Simulation summary

Zr2VN3(10-10) surface in #164, 10.9 Å slab by DFT (PBE) (remark: doubtful) -> electronic density of states near the Fermi level (within about 0.2 eV) 0.446 states/eV per atom
BaPb3 in #166 by DFT-LDA -> atomic volume 31 Å^3/atom